L10 CuNi by PBEsol -> volume 10.8 Å³/atom